SrCaHgAs₂ (space group Cmc2₁), (100) slab, 8.7 Å slab
functional: SG4
valence band maximum below the vacuum level: 3.85 eV

Ta₂Sn (space group I4/mmm)
functional: r2SCAN+SOC
DOS near EF (about ±0.4 eV): 0.418 states/eV per atom

Li₄SrBi₂ (space group R-3m), neutral v_Bi defect, calculated in a cell of 49 atoms
functional: HSE06
remark: doubtful
total magnetic moment per cell: 1 Bohr magnetons

Fe₅Si (space group P4/mmm), (110) slab, 7.9 Å slab
functional: HSE06
remark: doubtful: it includes the strain energy of another functional's geometry
specific surface energy: 1.82 J/m²

Pd₂Au₃CuSn₆ (space group C2/m), (110) slab, 12.3 Å slab
functional: vdW-DF3-opt2
calculated bandgap energy: 0.00 eV

Zr₂N (space group I4₁/amd), (001) slab, 9.5 Å slab
functional: HSE06
workfunction: 3.28 eV

Ca₂ZrO₄ (space group Pbam), (010) slab, 14.7 Å slab
functional: SCAN+rVV10
remark: doubtful: it includes the strain energy of another functional's geometry
specific surface energy: 1.45 J/m²

Ru₂GeSi (space group Fm-3m), (110) slab, 8.4 Å slab
functional: WC
remark: doubtful
DOS near EF (about ±0.2 eV): 0.489 states/eV per atom

ScHfIrPd (space group F-43m)
functional: vdW-DF-C09
remark: doubtful: it includes the strain energy of another functional's geometry
formation enthalpy: -0.93 eV atom⁻¹

TaSi (space group Pnma)
functional: HSE12s+SOC
calculated bandgap energy: 0.00 eV

Zr2NiAsP (space group P63/mmc), (11-20) surface, 7.6 Å film
functional: HSE12
remark: doubtful: it includes the strain energy of another functional's geometry
specific surface energy: 1.93 J/m²

V₃B₂ (space group P4/mbm), As_V defect (12-fold site), 1 of 18 replaced
functional: PBEsol
substitution energy: 1.57 eV